Calculated properties

* orthorhombic Pb2SnSeTe2 in Imm2, No. 44, ε_biax = +1.6% in the (010) plane, all other strains zero: DFT-PBEsol total energy per atom referenced to zero strain 5.676 meV/atom, average in-plane normal stress (+ tensile, − compressive) 1.769 GPa
* sphene (CaTiSiO5) in C2/c, No. 15, ε_biax = +4.5% in the (100) plane, all other strains zero: rigid-ion Morse (force field) total energy per atom referenced to zero strain 47.05 meV/atom, average in-plane normal stress (+ tensile, − compressive) 12.69 GPa
* Ba2TiPbO6 in Amm2, +1.5% biaxial strain in the (001) plane, other dimensions held: DFT-PBE total energy per atom referenced to zero strain 5.042 meV/atom, average in-plane normal stress (+ tensile, − compressive) 3.594 GPa
* cubic Ni2AgSn in Fm-3m, No. 225, +2.4% (111) biaxial strain: optB88-vdW (remark: doubtful: it includes the strain energy of another functional's geometry) total energy per atom referenced to zero strain 3.156 meV/atom
* Pb2ZrTiO6 in I4/m, +3% biaxial strain in the (001) plane: MACE-MPA-0 (machine-learned potential) total energy per atom referenced to zero strain 18.31 meV/atom, average in-plane normal stress (+ tensile, − compressive) 6.961 GPa
* orthorhombic ordered In0.25Sc0.75N in Pmm2, No. 25, +1% (001) biaxial strain: DFT (r2SCAN) total energy per atom referenced to zero strain 1.835 meV/atom, average in-plane normal stress (+ tensile, − compressive) 2.110 GPa
* trigonal YScAlN3 in P3m1, No. 156, ε_biax = +1.5% in the (0001) plane, all other strains zero: MACE-MPA-0 (machine-learned potential) total energy per atom referenced to zero strain 7.262 meV/atom, average in-plane normal stress (+ tensile, − compressive) 6.542 GPa
* trigonal Ga2NP in P3m1, No. 156, uniaxial strain ∥ [11-20]: +1.5%, transverse dimensions constant: DFT-PBE total energy per atom referenced to zero strain 1.724 meV/atom, uniaxial normal stress (compression negative) 2.437 GPa